Calculated properties

Mo6TlS8 (R-3, rhombohedral); r²SCAN; electric field gradient V_zz at Tl -20.1 ×10²¹ V/m²; quadrupole asymmetry parameter for thallium 0.00; electric field gradient V_zz at Mo -2.44 ×10²¹ V/m²; quadrupole asymmetry parameter for molybdenum 0.46; abs(C_Q) for Mo 1.30 MHz; highest ν_NQR(Mo) 0.375 MHz